First-principles data

Compound; Symmetry; Method; Result
La2GeN; Cmcm; r2SCAN; "average Bader volume per La atom 23.6 Å^3; average Bader volume per Ge atom 25.7 Å^3; average Bader volume per N atom 18.6 Å^3"
BaMg5Pd2; Immm; r2SCAN; "average Bader volume per Ba atom 30.2 Å^3; average Bader volume per Mg atom 12.2 Å^3; average Bader volume per Pd atom 50.1 Å^3"
La2MgPt6B; R-3m; r2SCAN; "average Bader volume per La atom 20.9 Å^3; average Bader volume per Mg atom 5.5 Å^3; average Bader volume per Pt atom 22.7 Å^3; average Bader volume per B atom 5.4 Å^3"
Ba2Au2Al6Si3; I4mm; r2SCAN; "average Bader volume per Ba atom 24.8 Å^3; average Bader volume per Au atom 35.8 Å^3; average Bader volume per Al atom 9.7 Å^3; average Bader volume per Si atom 30.1 Å^3"
Na4Ca2SiP4; Cc; r2SCAN; "average Bader volume per Na atom 10.5 Å^3; average Bader volume per Ca atom 14.4 Å^3; average Bader volume per Si atom 9.2 Å^3; average Bader volume per P atom 42.0 Å^3"
Pt2AgIn; Cmmm; r2SCAN; "average Bader volume per Pt atom 19.0 Å^3; average Bader volume per Ag atom 14.8 Å^3; average Bader volume per In atom 14.2 Å^3"
ScMgGa3; Cmcm; r2SCAN; "average Bader volume per Sc atom 12.3 Å^3; average Bader volume per Mg atom 6.8 Å^3; average Bader volume per Ga atom 23.7 Å^3"
Hg2P3Cl; C2/c; r2SCAN; "average Bader volume per Hg atom 23.3 Å^3; average Bader volume per P atom 19.9 Å^3; average Bader volume per Cl atom 27.5 Å^3"
Mg2Co2Al; Immm; r2SCAN; "average Bader volume per Mg atom 6.2 Å^3; average Bader volume per Co atom 26.2 Å^3; average Bader volume per Al atom 12.3 Å^3"
Cr2RuIr9; P4/mmm; r2SCAN; "average Bader volume per Cr atom 8.8 Å^3; average Bader volume per Ru atom 12.3 Å^3; average Bader volume per Ir atom 15.2 Å^3"
TaNb2B6; P6/mmm; r2SCAN; "average Bader volume per Ta atom 11.3 Å^3; average Bader volume per Nb atom 11.4 Å^3; average Bader volume per B atom 8.1 Å^3"
Sc8Ag2In; C2/m; r2SCAN; "average Bader volume per Sc atom 16.6 Å^3; average Bader volume per Ag atom 36.0 Å^3; average Bader volume per In atom 43.2 Å^3"
W3NiB3; Cmcm; r2SCAN; "average Bader volume per W atom 12.7 Å^3; average Bader volume per Ni atom 9.8 Å^3; average Bader volume per B atom 8.0 Å^3"
Cs2RhBr6; Fm-3m; r2SCAN+rVV10; "average Bader volume per Cs atom 35.3 Å^3; average Bader volume per Rh atom 14.2 Å^3; average Bader volume per Br atom 34.4 Å^3"
Ca2Ir2Ga; C2/c; r2SCAN; "average Bader volume per Ca atom 13.8 Å^3; average Bader volume per Ir atom 29.1 Å^3; average Bader volume per Ga atom 18.2 Å^3"
Sb2O2(Se2O5)(SeO3)2; Pc; r2SCAN; "average Bader volume per Sb atom 8.9 Å^3; average Bader volume per Se atom 14.3 Å^3; average Bader volume per O atom 14.8 Å^3"
KAgTeBr6; P312; r2SCAN+rVV10; "average Bader volume per K atom 22.2 Å^3; average Bader volume per Ag atom 20.0 Å^3; average Bader volume per Te atom 19.9 Å^3; average Bader volume per Br atom 39.8 Å^3"
CaYCuS3; Pnma; r2SCAN; "average Bader volume per Ca atom 13.9 Å^3; average Bader volume per Y atom 14.1 Å^3; average Bader volume per Cu atom 12.6 Å^3; average Bader volume per S atom 29.0 Å^3"
Rb2TlAg2Br7; I4/mmm; r2SCAN+rVV10; "average Bader volume per Rb atom 29.7 Å^3; average Bader volume per Tl atom 32.0 Å^3; average Bader volume per Ag atom 16.5 Å^3; average Bader volume per Br atom 35.8 Å^3"
Na5FeCl8; Cmmm; r2SCAN+U+rVV10; "average Bader volume per Na atom 9.0 Å^3; average Bader volume per Fe atom 9.2 Å^3; average Bader volume per Cl atom 33.8 Å^3"
La4Cu6MnS10; P-1; r2SCAN; "average Bader volume per La atom 20.3 Å^3; average Bader volume per Cu atom 12.7 Å^3; average Bader volume per Mn atom 11.9 Å^3; average Bader volume per S atom 23.7 Å^3"
Sc2Zn6Sn3; P-62m; r2SCAN; "average Bader volume per Sc atom 13.8 Å^3; average Bader volume per Zn atom 16.3 Å^3; average Bader volume per Sn atom 29.1 Å^3"
monoclinic Li3AlF6; -; r2SCAN; "average Bader volume per Li atom 3.0 Å^3; average Bader volume per Al atom 3.0 Å^3; average Bader volume per F atom 14.0 Å^3"
Rb4OCl; C2/c; r2SCAN+rVV10; "average Bader volume per Rb atom 45.9 Å^3; average Bader volume per O atom 23.6 Å^3; average Bader volume per Cl atom 44.1 Å^3"